Simulation summary

Q: What does DFT-HSE06 give for U4Te3O4 (space group I4/mmm, no. 139) (+3% axial strain in the [001] direction) (remark: doubtful)?
A: The electronic DOS in a window of about ±0.4 eV centered on the Fermi energy is 0.476 states/eV per atom and the spin polarization around the Fermi energy is 97.30 %.

Task: estimate the DFT-PBEsol result for paramontroseite VO2 (space group Pnma, no. 62) ((010)-plane biaxial strain: -2.4%).
Answer: electronic DOS in a window of about ±0.4 eV centered on the Fermi energy 0.516 states/eV per atom, spin polarization around the Fermi energy 83.62 %, max. atomic spin moment ms 0.762 μ_B, energy difference ΔE with respect to the unstrained lattice 6.552 meV/atom and ⟨σ∥⟩ (tension positive) -4.383 GPa